Calculated properties

Si atom at the [1-210]-axis symmetric tilt grain boundary on the (10-13) plane of hcp Ru, substituting for Ru 2.3 Å from the boundary plane, one solute atom per 0.67 nm² by r²SCAN (remark: this method missed its lab check) -> energy change on moving the solute from a substitutional site in bulk Ru to the segregation site -0.11 eV